Computed values

Calculations on Mo2ScLuC4 [P-3m1] (element: C) with r²SCAN, with a core hole yield a mean C 1s binding energy with a core hole of 281.75 eV and a range of the C 1s binding energies over the sites of 0.00 eV.
With r2SCAN, we obtain for Ta3BC2 [Cmcm] an energy of formation of -0.75 eV per atom.